Simulation summary

Crystal, System, Functional, Remark, 100 eV total electron ionisation (EI) cross-section [Å²], 200 eV total electron ionisation (EI) cross-section [Å²], 500 eV total electron ionisation (EI) cross-section [Å²], 1000 eV total electron ionisation (EI) cross-section [Å²]
gaseous Ga(vinyl)3, name: trivinylgallium, binary-encounter-Bethe (BEB) theory on G0W0 levels//ωB97X-D3(BJ), not checked against measurements, 18.3, 14.6, 8.75, 5.40
gaseous Si(O)MeCl, name: chloro(methyl)oxosilicon, binary-encounter-Bethe (BEB) theory on G0W0 levels//ωB97X-D3(BJ), not checked against measurements, 10.5, 8.31, 4.87, 2.95
gaseous GaH2Br, name: bromodihydridogallium, binary-encounter-Bethe (BEB) theory on G0W0 levels//ωB97X-D3(BJ), not checked against measurements, 7.78, 6.10, 3.69, 2.31
gaseous FeO(OH)2, name: dihydroxooxoiron, binary-encounter-Bethe (BEB) theory on G0W0 levels//ωB97X-D3(BJ), not checked against measurements, 9.12, 8.16, 5.34, 3.40
gaseous NiCl(OH), name: chloro(hydroxo)nickel, binary-encounter-Bethe (BEB) theory on G0W0 levels//ωB97X-D3(BJ), not checked against measurements, 8.36, 7.38, 4.84, 3.09
gaseous ZrOF2, name: difluorooxozirconium, binary-encounter-Bethe (BEB) theory on G0W0 levels//ωB97X-D3(BJ), not checked against measurements, 8.35, 7.38, 4.73, 2.97
gaseous SbF4, name: antimony tetrafluoride, binary-encounter-Bethe (BEB) theory on G0W0 levels//ωB97X-D3(BJ), not checked against measurements, 8.03, 7.29, 4.78, 3.03
gaseous TaCl4(NSi2H6), name: tetrachloro(disilylamido)tantalum, binary-encounter-Bethe (BEB) theory on G0W0 levels//ωB97X-D3(BJ), not checked against measurements, 27.1, 20.8, 11.9, 7.11
gaseous NH2Cl, name: chloroamine, binary-encounter-Bethe (BEB) theory on G0W0 levels//ωB97X-D3(BJ), not checked against measurements, 6.02, 4.76, 2.78, 1.68
gaseous ZrF4(NMe3), name: tetrafluoro(trimethylamine)zirconium, binary-encounter-Bethe (BEB) theory on G0W0 levels//ωB97X-D3(BJ), not checked against measurements, 18.9, 16.3, 10.3, 6.40
gaseous C6F5, name: pentafluorophenyl radical, binary-encounter-Bethe (BEB) theory on G0W0 levels//ωB97X-D3(BJ), not checked against measurements, 15.3, 13.5, 8.71, 5.49
gaseous SiH3(NSi2H6), name: trisilylamine (TSA), binary-encounter-Bethe (BEB) theory on G0W0 levels//ωB97X-D3(BJ), not checked against measurements, 14.0, 10.6, 5.93, 3.53
gaseous CuCl2, name: copper dichloride, binary-encounter-Bethe (BEB) theory on G0W0 levels//ωB97X-D3(BJ), not checked against measurements, 9.37, 7.92, 5.05, 3.21
gaseous Htfac, name: trifluoroacetylacetone (enol), binary-encounter-Bethe (BEB) theory on G0W0 levels//ωB97X-D3(BJ), not checked against measurements, 16.6, 14.4, 9.09, 5.68
gaseous BH2(vinyl), name: vinylborane, binary-encounter-Bethe (BEB) theory on G0W0 levels//ωB97X-D3(BJ), not checked against measurements, 7.57, 5.88, 3.39, 2.04
gaseous CH2ClBr, name: bromochloromethane, binary-encounter-Bethe (BEB) theory on G0W0 levels//ωB97X-D3(BJ), not checked against measurements, 9.84, 7.51, 4.26, 2.55